Calculated properties

Compound	Space group	Case	Functional	Remark	Result
In2SbI	-	Se substituting for I in a sheet, 25% Se	DFT (PBE)	doubtful: the moment doesn't fit the electron count, so bands are partly filled on this k-mesh	total magnetic moment per cell 0.548 Bohr magnetons; maximum spin magnetic moment on a single atom 0.117 Bohr magnetons
CdZnS₂	R3m	(112̄0) face, 6.0 Å slab	PBE+D3(BJ)	doubtful: it includes the strain energy of another functional's geometry	surface energy σ 0.57 J/m^2
Cr2In	I4/mmm	(100) surface, 9.0 Å film	DFT (r2SCAN)	-	work function φ 4.05 eV
CuCrBr₄	P2/m	-	r2SCAN+rVV10	-	net magnetic moment μ 0.50 Bohr magnetons per atom